DFT results

r²SCAN + SOC gives p-type carriers in MgBiTeO6 (space group P-31c, #163) (remark: The undoped crystal's own electrons and holes change the coefficient by 10 μV/K or more up to 10²¹ per cm³ at 300 K, up to 10²¹ at 600 K and up to 10²¹ at 900 K, and the second set's often at heavier doping and lower temperature too. Those values hang on the overlap, and on giving electrons and holes the same relaxation time. r2SCAN can close a real gap. HSE06 gives these bands no gap) a Seebeck coefficient at 600 K (doping 1e+18 per cm³) of 6 μV/K, a Seebeck coefficient at 600 K (doping 1e+19 per cm³) of 7 μV/K, a Seebeck coefficient at 600 K (doping 1e+20 per cm³) of 8 μV/K and a Seebeck coefficient at 600 K (doping 1e+21 per cm³) of 16 μV/K.
r²SCAN + SOC gives p-type carriers in Al2MgTe3Se (space group P1, #1) a Seebeck coefficient at 600 K (doping 1e+18 per cm³) of 678 μV/K, a Seebeck coefficient at 600 K (doping 1e+19 per cm³) of 480 μV/K, a Seebeck coefficient at 600 K (doping 1e+20 per cm³) of 292 μV/K and a Seebeck coefficient at 600 K (doping 1e+21 per cm³) of 132 μV/K.
r²SCAN + SOC gives holes in BaTiO3 (space group Amm2) a Seebeck coefficient at 600 K (doping 1e+18 per cm³) of 784 μV/K, a Seebeck coefficient at 600 K (doping 1e+19 per cm³) of 586 μV/K, a Seebeck coefficient at 600 K (doping 1e+20 per cm³) of 388 μV/K and a Seebeck coefficient at 600 K (doping 1e+21 per cm³) of 195 μV/K.
r²SCAN + SOC predicts that p-type carriers in SiNF (space group Pmn21, #31) has a Seebeck coefficient at 600 K (doping 1e+18 per cm³) of 701 μV/K, a Seebeck coefficient at 600 K (doping 1e+19 per cm³) of 503 μV/K, a Seebeck coefficient at 600 K (doping 1e+20 per cm³) of 308 μV/K and a Seebeck coefficient at 600 K (doping 1e+21 per cm³) of 136 μV/K.
r²SCAN + SOC gives p-type carriers in TiGeO4 (space group P21/c, #14) a Seebeck coefficient at 600 K (doping 1e+18 per cm³) of 650 μV/K, a Seebeck coefficient at 600 K (doping 1e+19 per cm³) of 452 μV/K, a Seebeck coefficient at 600 K (doping 1e+20 per cm³) of 258 μV/K and a Seebeck coefficient at 600 K (doping 1e+21 per cm³) of 96 μV/K.
HSE06 + SOC gives holes in BaAs2O6 (space group C2/c) a Seebeck coefficient at 600 K (doping 1e+18 per cm³) of 725 μV/K, a Seebeck coefficient at 600 K (doping 1e+19 per cm³) of 527 μV/K, a Seebeck coefficient at 600 K (doping 1e+20 per cm³) of 329 μV/K and a Seebeck coefficient at 600 K (doping 1e+21 per cm³) of 136 μV/K.
HSE06 hybrid DFT gives p-type carriers in Rh3DyC (space group Pm-3m, #221) a Seebeck coefficient at 600 K (doping 1e+18 per cm³) of -11 μV/K, a Seebeck coefficient at 600 K (doping 1e+19 per cm³) of -11 μV/K, a Seebeck coefficient at 600 K (doping 1e+20 per cm³) of -10 μV/K and a Seebeck coefficient at 600 K (doping 1e+21 per cm³) of 32 μV/K.
r²SCAN + SOC gives p-type carriers in Ti2Ba3O7 (space group I4/mmm, #139) a Seebeck coefficient at 600 K (doping 1e+18 per cm³) of 860 μV/K, a Seebeck coefficient at 600 K (doping 1e+19 per cm³) of 662 μV/K, a Seebeck coefficient at 600 K (doping 1e+20 per cm³) of 464 μV/K and a Seebeck coefficient at 600 K (doping 1e+21 per cm³) of 264 μV/K.